{"compound": "Ca20Ge9Si3O44", "space_group": "P1", "method": "HSE", "net magnetic moment μ [μ_B/atom]": 0.00}